Calculated properties

Cu2Mg2Sb4Sr3 (P-3m1) by HSE06 → calculated bandgap 0.76 eV
CoRhAs6 (C2/m) by HSE06 → calculated bandgap 0.21 eV